Computed values

Zn2Si3O8 in P4332 by G₀W₀@r2SCAN => p-type Fermi surface complexity factor N_v*K* from G0W0 5.6, m_h* (G0W0, lightest direction) 3.04 mₑ, hole mass m_h at the G_0W_0 level (max. over directions) 3.04 mₑ, assured hole Fermi-surface complexity factor N_v*K* at the G₀W₀ level 5.6, assured DOS mass m_d* for holes from G₀W₀ 8.47 mₑ
ordered Sc0.25Al0.75N in Amm2, no. 38 by G₀W₀@r2SCAN => p-type Fermi surface complexity factor N_v*K* from G0W0 2.2, m_h* (G0W0, lightest direction) 2.25 mₑ, hole mass m_h at the G_0W_0 level (max. over directions) 14.6 mₑ, assured hole Fermi-surface complexity factor N_v*K* at the G₀W₀ level 2.1, assured DOS mass m_d* for holes from G₀W₀ 6.11 mₑ
Rb3NaTe2 in Ibam by G₀W₀@r2SCAN => p-type Fermi surface complexity factor N_v*K* from G0W0 1.2, m_h* (G0W0, lightest direction) 4.26 mₑ, hole mass m_h at the G_0W_0 level (max. over directions) 34.8 mₑ, assured hole Fermi-surface complexity factor N_v*K* at the G₀W₀ level 1.2, assured DOS mass m_d* for holes from G₀W₀ 7.86 mₑ
NaGaP in C2/m, no. 12 by G₀W₀@r2SCAN => p-type Fermi surface complexity factor N_v*K* from G0W0 2.9, m_h* (G0W0, lightest direction) 0.30 mₑ, hole mass m_h at the G_0W_0 level (max. over directions) 1.66 mₑ, assured hole Fermi-surface complexity factor N_v*K* at the G₀W₀ level 2.9, assured DOS mass m_d* for holes from G₀W₀ 1.31 mₑ